AM05 run on rhombohedral V₃Cr₄ (R-3) finished: density of states within about 0.4 eV of the Fermi level = 0.882 states/eV per atom
PBEsol run on CrCo2 (Pnma), on the lattice of CrRh2 (remark: doubtful: the cells may be in different spin or electronic states, so their differences needn't come from the stated change) finished: density of states within about 0.4 eV of the Fermi level = 1.387 states/eV per atom, shear modulus (Hill average) = 69.96 GPa, Young's modulus (Hill average) = 78.62 GPa
HSE06 run on BaMnNiAs2 (I-4m2), spins parallel finished: density of states within about 0.4 eV of the Fermi level = 0.301 states/eV per atom, spin polarisation near the Fermi level = 89.00 %, largest spin moment on one atom = 3.868 μB
PBEsol+D3(BJ) run on tetragonal CaSn₂Zn₃O₆ (P4mm) finished: density of states within about 0.4 eV of the Fermi level = 0.039 states/eV per atom
optB88-vdW run on FeCoNi6B4 (Amm2), at 12 GPa finished: density of states within about 0.4 eV of the Fermi level = 0.736 states/eV per atom, spin polarisation near the Fermi level = -15.72 %, largest spin moment on one atom = 1.830 μB
rev-vdW-DF2 run on orthorhombic V₂P (divanadium phosphide) (Pnma) finished: density of states within about 0.4 eV of the Fermi level = 0.824 states/eV per atom
LDA run on orthorhombic Mg₂NiS₄ (Imma) finished: density of states within about 0.4 eV of the Fermi level = 0.459 states/eV per atom
LDA run on trigonal W₃TiS₇Te (P3m1) finished: density of states within about 0.4 eV of the Fermi level = 0.161 states/eV per atom
r2SCAN run on eta-TiNi₃ (P6₃/mmc) finished: density of states within about 0.4 eV of the Fermi level = 0.270 states/eV per atom
PBEsol run on monoclinic Hf₂Zr₂RuRh₃ (Pm), Amm2 ordered phase, 40% dissimilar pairs finished: density of states within about 0.4 eV of the Fermi level = 0.480 states/eV per atom
PBEsol run on tetragonal Fe₄N₃ (I4/mmm), FM finished: density of states within about 0.4 eV of the Fermi level = 1.045 states/eV per atom, spin polarisation near the Fermi level = -41.20 %, largest spin moment on one atom = 1.868 μB
HISS run on cubic ZrB₁₂ (zirconium dodecaboride) (Fm-3m) finished: density of states within about 0.4 eV of the Fermi level = 0.081 states/eV per atom
rev-vdW-DF2 run on monoclinic Au₇Ag₂In₂ (C2/m) finished: density of states within about 0.4 eV of the Fermi level = 0.298 states/eV per atom
HSE06+D3(BJ) run on trigonal ordered Hf₀.₇₅Ti₀.₂₅Se₁.₂₅Te₀.₇₅ (P3m1), under uniaxial strain of +0.8% in the [1-100] direction (remark: doubtful) finished: density of states within about 0.4 eV of the Fermi level = 0.178 states/eV per atom
OFR2 run on Mo2AsN (Pmm2) finished: density of states within about 0.4 eV of the Fermi level = 0.615 states/eV per atom
HISS run on orthorhombic MnFe₈Pd₂Ni (Pmm2), under uniaxial strain of -1.2% in the [001] direction finished: density of states within about 0.4 eV of the Fermi level = 0.257 states/eV per atom, spin polarisation near the Fermi level = -35.38 %, largest spin moment on one atom = 3.790 μB
PBEsol run on HfZr2Mg3 (I4/mmm) finished: density of states within about 0.4 eV of the Fermi level = 0.739 states/eV per atom
PBEsol run on CoPt2Ni8 (C2/m), +1% biaxial strain in the (010) plane finished: density of states within about 0.4 eV of the Fermi level = 1.387 states/eV per atom, spin polarisation near the Fermi level = -58.20 %, largest spin moment on one atom = 1.887 μB, energy relative to the unstrained cell = 1.860 meV/atom, mean in-plane stress, positive in tension = 2.495 GPa
PBEsol run on rhombohedral Co₃Pd₂ (R-3m), spin-restricted finished: density of states within about 0.4 eV of the Fermi level = 2.308 states/eV per atom
SCAN+rVV10 run on trigonal Ta₂CrSi₂C₅ (P3m1) finished: density of states within about 0.4 eV of the Fermi level = 0.228 states/eV per atom, spin polarisation near the Fermi level = 18.79 %, largest spin moment on one atom = 2.180 μB
r2SCAN run on monoclinic Zr₃W₃C₅ (Cm), biaxial ε∥ = +1%, (001) plane finished: density of states within about 0.4 eV of the Fermi level = 0.366 states/eV per atom, energy relative to the unstrained cell = 3.297 meV/atom, mean in-plane stress, positive in tension = 4.318 GPa
SCAN run on pyrochlore Ca₂Ru₂O₇ finished: density of states within about 0.4 eV of the Fermi level = 0.669 states/eV per atom
r2SCAN+rVV10 run on monoclinic CoCu₁₁ (C2/m) finished: density of states within about 0.4 eV of the Fermi level = 0.333 states/eV per atom, spin polarisation near the Fermi level = -15.25 %, largest spin moment on one atom = 1.891 μB
LDA run on rhombohedral ordered Sn₀.₅Ge₀.₅Ga₂Se₄ (R3m) finished: density of states within about 0.4 eV of the Fermi level = 0.367 states/eV per atom